Simulation summary

Q: What does HSE06 give for a neutral vacant S site (site 1 of 2) in Ge7S2SeTe4 in No. 8 (42-atom host supercell)?
A: The calculated HOMO-LUMO gap is 0.146 eV.

Q: What does HSE06 give for Pb-site Ag (site 2 of 3) in CdPb6Te7 in No. 139 (substituted fraction x = 1/12)?
A: The calculated HOMO-LUMO gap is 0.000 eV.

Task: estimate the rVV10 result for a neutral vacant Sn site (site 2 of 2) in S10Sn3Zr2 in No. 164 (45-atom host supercell).
Answer: calculated HOMO-LUMO gap 0.000 eV

Q: What does PBEsol give for S-site As (site 1 of 2) in ZrS2 (zirconium disulphide) in No. 186 (substituted fraction x = 1/16)?
A: The calculated HOMO-LUMO gap is 0.000 eV.

Task: estimate the SOGGA result for Al4NP3 in No. 38.
Answer: calculated HOMO-LUMO gap 0.000 eV

Q: What does HISS give for a neutral vacant Cr site (4-fold site) in Cl3CrRb in No. 2 (30-atom host supercell) (remark: not the ground state)?
A: The calculated HOMO-LUMO gap is 3.039 eV, the net spin magnetic moment per cell is 18 Bohr magnetons and the maximum local spin moment is 3.618 Bohr magnetons.

Task: estimate the HSE06 result for a neutral vacant Rh site in RhF3 (rhodium(III) fluoride) in No. 227 (32-atom host supercell).
Answer: calculated HOMO-LUMO gap 0.348 eV, net spin magnetic moment per cell 3 Bohr magnetons and maximum local spin moment 0.554 Bohr magnetons

Task: estimate the B3PW91 result for Zn substituting for In in InGaAl4P6 in P3m1 (1 in 4).
Answer: calculated HOMO-LUMO gap 0.000 eV

Q: What does PBEsol give for Cu-site Hf in wurtz-stannite Cu2MgS4Si (substituted fraction x = 1/8)?
A: The calculated HOMO-LUMO gap is 0.241 eV.

Task: estimate the HSE06+D3(BJ) result for Br substituting for Te (site 4 of 4) in In5Ga3Te4Se4 in Pm (1 in 8).
Answer: calculated HOMO-LUMO gap 0.000 eV

Task: estimate the HSE06 result for a neutral Ga vacancy (site 5 of 6) in Ga6Al2AsSb7 in P3m1 (48-atom cell) (remark: doubtful: a hybrid seldom loses a moment, so this one has probably kept a false state from its start).
Answer: calculated HOMO-LUMO gap 0.000 eV, net spin magnetic moment per cell 0.000 Bohr magnetons and maximum local spin moment 0.254 Bohr magnetons

Q: What does LDA give for S-site Sn in stannite CZGeS (25% Sn-doped)?
A: The calculated HOMO-LUMO gap is 0.000 eV.

Q: What does OFR2 give for a neutral vacant Se site (next to 6 Mg) in Mg2Pb5S5Se2 in No. 8 (42-atom host supercell)?
A: The calculated HOMO-LUMO gap is 0.000 eV.

Q: What does r2SCAN give for a neutral vacant W site (site 2 of 2) in Mn3O6W in No. 148 (40-atom host supercell) (remark: not the ground state)?
A: The calculated HOMO-LUMO gap is 0.199 eV.

Q: What does PBEsol give for Zn-site In (site 2 of 4) in Hg3Te7Zn4 in No. 1 (substituted fraction x = 1/8)?
A: The calculated HOMO-LUMO gap is 0.000 eV.

Task: estimate the TASK result for a neutral vacant Zn site (site 2 of 3) in HgMgTe5Zn3 in No. 8 (30-atom host supercell).
Answer: calculated HOMO-LUMO gap 0.000 eV

Task: estimate the HSE06 result for Bi-site Ge (14-fold site) in Bi4F2OSr8 in No. 139 (substituted fraction x = 1/8).
Answer: calculated HOMO-LUMO gap 0.000 eV

Task: estimate the PBEsol result for Zr substituting for Ti in Ti3InN in Pm-3m (4.17% Zr).
Answer: calculated HOMO-LUMO gap 0.000 eV

Q: What does r2SCAN give for Mn-site Ag (next to 4 Al and 4 Mn) in AlCoMn2 in No. 216 (12.5% Ag-doped)?
A: The calculated HOMO-LUMO gap is 0.000 eV.

Task: estimate the HSE06 result for In-site Ni (site 1 of 3) in In7Te10 in No. 155 (substituted fraction x = 1/14).
Answer: calculated HOMO-LUMO gap 0.183 eV and maximum local spin moment 1.057 Bohr magnetons

Q: What does PBEsol give for Bi-site Ge in BiGaLaSb in No. 4 (substituted fraction x = 1/8)?
A: The calculated HOMO-LUMO gap is 0.000 eV.

Task: estimate the r2SCAN result for Sn3Si5Ge8 in P3m1.
Answer: calculated HOMO-LUMO gap 0.000 eV

Q: What does HSE06 give for Nb-site Co in lithium niobite (LiNbO2) (5.56% Co-doped)?
A: The calculated HOMO-LUMO gap is 0.665 eV, the net spin magnetic moment per cell is 4 Bohr magnetons and the maximum local spin moment is 2.479 Bohr magnetons.

Task: estimate the LDA result for a neutral vacant As site in AsScSe in No. 139 (30-atom host supercell).
Answer: calculated HOMO-LUMO gap 0.000 eV

Q: What does HSE06 give for Ir substituting for Be in zinc-blende BeSe in F-43m (1 in 27)?
A: The calculated HOMO-LUMO gap is 1.331 eV, the net spin magnetic moment per cell is 3 Bohr magnetons and the maximum local spin moment is 1.552 Bohr magnetons.

Task: estimate the HLE17 result for W-site Ge in 2H-tungsten(IV) telluride in No. 194 (substituted fraction x = 1/8).
Answer: calculated HOMO-LUMO gap 0.000 eV

Q: What does PBEsol give for Al-site Pb (site 3 of 7) in Al7AsP2Sb4 in No. 160 (substituted fraction x = 1/28) (remark: doubtful: the moment doesn't fit the electron count, so bands are partly filled on this k-mesh)?
A: The calculated HOMO-LUMO gap is 0.000 eV.

Task: estimate the HSE06 result for Ti-site Fe in LN-type zinc metatitanate (substituted fraction x = 1/8).
Answer: calculated HOMO-LUMO gap 2.287 eV, net spin magnetic moment per cell 2 Bohr magnetons and maximum local spin moment 2.146 Bohr magnetons

Task: estimate the OFR2 result for In-site Hg in AuInTe3Zr in No. 2 (substituted fraction x = 1/6).
Answer: calculated HOMO-LUMO gap 0.000 eV

Q: What does r²SCAN+rVV10 give for Bi-site Mg (next to 6 Te) in sulphotsumoite (Bi3STe2) (substituted fraction x = 1/18)?
A: The calculated HOMO-LUMO gap is 0.000 eV.

Task: estimate the LDA result for Ga-site Zn (site 1 of 2) in B2GaP3 in No. 156 (substituted fraction x = 1/8).
Answer: calculated HOMO-LUMO gap 0.000 eV

Task: estimate the HSE06 result for In-site Pb (site 2 of 6) in Al2In6P7Sb in No. 160 (substituted fraction x = 1/18).
Answer: calculated HOMO-LUMO gap 0.000 eV